DFT results

| Crystal | System | Functional | Remark | Dopant segregation energy ΔE_seg from the middle of the film (negative when favoured) [eV per N] |
|---|---|---|---|---|
| unsupported (-111) nanosheet comprising 6 cationic layers of m-HfO2 (P21/c) | bare, doped with 2 N for O and 1 O vacancy per 44 Å² cell, dopants in the outermost cation layer | LDA on r2SCAN+rVV10 geometries | the same calculation in r2SCAN+rVV10 missed its lab check | -0.540 |
| a free-standing (-111) film of 6 cation layers cut from monoclinic (P21/c) ZrO2 | bare, doped with 2 N for O and 1 O vacancy per 44 Å² cell, dopants in the second cation layer | PBEsol on r2SCAN+rVV10 geometries | the same calculation in r2SCAN+rVV10 missed its lab check | -0.138 |
| T-phase (P42/nmc) Hf0.5Zr0.5O2 (101) film with 6 layers of metal ions and vacuum on both sides | indexed on a 3.6 × 3.6 × 5.2 Å cell, Hf and Zr in alternate planes, bare, doped with 2 N for O and 1 O vacancy per 45 Å² cell, dopants in the second cation layer | PBEsol on r2SCAN+rVV10 geometries | the same calculation in r2SCAN+rVV10 missed its lab check; the doped film is only metastable; the doped film is only metastable with the dopants in the middle | -0.555 |